Within DFT-LDA, Sc4In2YGaN8 [Immm, orthorhombic] (remark: doubtful: it includes the strain energy of another functional's geometry) is found to have a mixing enthalpy with respect to Cmmm Sc2InYN4 and Cmmm Sc2InGaN4 of 15.84 meV per atom.